Au at the Σ9 (114)[1-10] symmetric tilt grain boundary in bcc Mo, one solute atom per 0.84 nm² by r²SCAN (remark: not checked against measurements) → E(solute at its most stable site on either fracture surface) − E(solute on a substitutional site in bulk Mo) -2.57 eV